Computed values

DFT-PBEsol gives the Ni$_{\mathrm{Li}}$ defect (site 1 of 2) in wurtz-kesterite Li$_{2}$ZnGeSe$_{4}$ (on 1 of 8 sublattice sites) a net spin magnetization integrated over the cell of 1 Bohr magnetons and a largest single-site spin moment (m$_{max}$) of 0.744 Bohr magnetons.
BEEF-vdW predicts that the Si$_{\mathrm{Bi}}$ defect in Ba$_{2}$SrNBi in P2/m (on 1 of 6 sublattice sites) (remark: doubtful) has a net spin magnetization integrated over the cell of 0.084 Bohr magnetons and a largest single-site spin moment (m$_{max}$) of 0.002 Bohr magnetons.
DFT-r2SCAN predicts that the Sr$_{\mathrm{K}}$ defect in K$_{2}$CoS$_{2}$ in Ibam (on 1 of 12 sublattice sites) (remark: not the ground state) has a net spin magnetization integrated over the cell of 17 Bohr magnetons and a largest single-site spin moment (m$_{max}$) of 2.411 Bohr magnetons.
DFT-r2SCAN predicts that a neutral F vacancy in CsVF3 in Pm-3m (40-atom cell) has a net spin magnetization integrated over the cell of 1 Bohr magnetons and a largest single-site spin moment (m$_{max}$) of 2.608 Bohr magnetons.
DFT-PBEsol predicts that a neutral O vacancy (site 1 of 6) in In2CrMnO6 in P1 (30-atom cell) has a net spin magnetization integrated over the cell of 21 Bohr magnetons and a largest single-site spin moment (m$_{max}$) of 3.445 Bohr magnetons.
HSE06+D3(BJ) gives the neutral Vac$_{\mathrm{Ga}}$ defect (site 1 of 4) in ordered Ga$_{0.5}$Al$_{0.5}$Se$_{0.875}$S$_{0.125}$ in P3m1 (periodic cell with 48 atoms) (remark: doubtful) a net spin magnetization integrated over the cell of 0.500 Bohr magnetons and a largest single-site spin moment (m$_{max}$) of 0.044 Bohr magnetons.
r²SCAN+D3(BJ) predicts that the Ag$_{\mathrm{V}}$ defect in α-zinc orthovanadate (on 1 of 4 sublattice sites) has a net spin magnetization integrated over the cell of 4 Bohr magnetons and a largest single-site spin moment (m$_{max}$) of 0.754 Bohr magnetons.
r²SCAN+rVV10 gives In substituting for Pb (site 1 of 3) in SrPb3Ti4O12 in Amm2 (1 in 6) (remark: doubtful: it relaxed to a cell whose proportions differ from the given one's by over 8%) a net spin magnetization integrated over the cell of 1 Bohr magnetons and a largest single-site spin moment (m$_{max}$) of 0.259 Bohr magnetons.
DFT-r2SCAN predicts that the neutral Mg$_{\mathrm{Cu}}$ defect in haydeeite (MgH$_{6}$Cu$_{3}$O$_{6}$Cl$_{2}$) (periodic cell with 36 atoms) has a net spin magnetization integrated over the cell of 5 Bohr magnetons and a largest single-site spin moment (m$_{max}$) of 0.703 Bohr magnetons.
r²SCAN+rVV10 predicts that Ga substituting for Cd (site 3 of 8) in Cd4SSe3 in P3m1 (1 in 24) (remark: doubtful) has a net spin magnetization integrated over the cell of 0.342 Bohr magnetons and a largest single-site spin moment (m$_{max}$) of 0.073 Bohr magnetons.
DFT-r2SCAN predicts that Ti substituting for Sc (site 3 of 4) in Sc5In3N8 in P2/m (1 in 10) (remark: doubtful: the moment doesn't fit the electron count, so bands are partly filled on this k-mesh) has a net spin magnetization integrated over the cell of 0.875 Bohr magnetons and a largest single-site spin moment (m$_{max}$) of 0.573 Bohr magnetons.
Hartree-Fock gives the P$_{\mathrm{S}}$ defect (2-fold site) in PtGeS$_{2}$Se in C2/m (dopant: P, 5%) a net spin magnetization integrated over the cell of 1 Bohr magnetons and a largest single-site spin moment (m$_{max}$) of 0.421 Bohr magnetons.
DFT-r2SCAN gives the As$_{\mathrm{O}}$ defect (site 1 of 4) in Ba$_{2}$MgO$_{3}$ in C2/c (on 1 of 12 sublattice sites) (remark: doubtful) a net spin magnetization integrated over the cell of 0.500 Bohr magnetons and a largest single-site spin moment (m$_{max}$) of 0.213 Bohr magnetons.
DFT-PBEsol gives the Mo$_{\mathrm{V}}$ defect in VRu$_{2}$Si in P4/mmm (on 1 of 8 sublattice sites) a net spin magnetization integrated over the cell of 3.859 Bohr magnetons and a largest single-site spin moment (m$_{max}$) of 0.718 Bohr magnetons.
LDA+U gives the S$_{\mathrm{N}}$ defect (next to 2 C) in FeC$_{6}$N$_{6}$H$_{8}$O$_{2}$ in C2/m (on 1 of 12 sublattice sites) a net spin magnetization integrated over the cell of 9 Bohr magnetons and a largest single-site spin moment (m$_{max}$) of 3.527 Bohr magnetons.
DFT-PBEsol gives the Ta$_{\mathrm{Cr}}$ defect (site 3 of 3) in Ba$_{5}$Cr$_{5}$O$_{14}$ in P-3m1 (on 1 of 5 sublattice sites) (remark: not the ground state) a net spin magnetization integrated over the cell of 11 Bohr magnetons and a largest single-site spin moment (m$_{max}$) of 2.429 Bohr magnetons.
SOGGA gives the Ti$_{\mathrm{Cu}}$ defect in delafossite copper indium oxide (on 1 of 7 sublattice sites) (remark: doubtful: the moment doesn't fit the electron count, so bands are partly filled on this k-mesh) a net spin magnetization integrated over the cell of 1.89 Bohr magnetons and a largest single-site spin moment (m$_{max}$) of 1.133 Bohr magnetons.
r²SCAN+D3(BJ)-ATM predicts that N substituting for O (5-fold site) in Ba3SrTa2O9 in P63/m (1 in 18) has a net spin magnetization integrated over the cell of 1 Bohr magnetons and a largest single-site spin moment (m$_{max}$) of 0.712 Bohr magnetons.
DFT-PBEsol predicts that the Ru$_{\mathrm{Si}}$ defect in naquite (iron monosilicide) (on 1 of 16 sublattice sites) (remark: doubtful: the moment doesn't fit the electron count, so bands are partly filled on this k-mesh) has a net spin magnetization integrated over the cell of 3.733 Bohr magnetons and a largest single-site spin moment (m$_{max}$) of 0.702 Bohr magnetons.
SCAN+rVV10 predicts that the P$_{\mathrm{Se}}$ defect (next to 1 Ca, 4 Mg and 1 Mn) in CaMg$_{2}$MnSe$_{4}$ in Fmmm (on 1 of 16 sublattice sites) has a net spin magnetization integrated over the cell of 1 Bohr magnetons and a largest single-site spin moment (m$_{max}$) of 4.398 Bohr magnetons.
DFT-r2SCAN gives W substituting for Cr in CrCo3 in Pm-3m (1 in 8) (remark: doubtful) a net spin magnetization integrated over the cell of 33.49 Bohr magnetons.
DFT-PBEsol predicts that a neutral Sb vacancy in a sheet of SbTeCl (36-atom cell) (remark: doubtful: the moment doesn't fit the electron count, so bands are partly filled on this k-mesh) has a net spin magnetization integrated over the cell of 0.500 Bohr magnetons and a largest single-site spin moment (m$_{max}$) of 0.063 Bohr magnetons.
DFT-r2SCAN gives the Cr$_{\mathrm{Mn}}$ defect in Na$_{2}$PbMnCl$_{6}$ in R3 (on 1 of 4 sublattice sites) a net spin magnetization integrated over the cell of 19 Bohr magnetons and a largest single-site spin moment (m$_{max}$) of 4.567 Bohr magnetons.
DFT (LDA) gives the neutral C$_{\mathrm{i}}$ defect in Ti$_{4}$SnTe$_{8}$ in R-3m (periodic cell with 26 atoms) (remark: doubtful) a net spin magnetization integrated over the cell of 0.000 Bohr magnetons and a largest single-site spin moment (m$_{max}$) of 0.000 Bohr magnetons.